PET-OMAD-S (machine-learned potential) gives Al2GaP3 (C222_1) (remark: without LO-TO splitting) a highest Γ-point phonon frequency of 438 cm-1.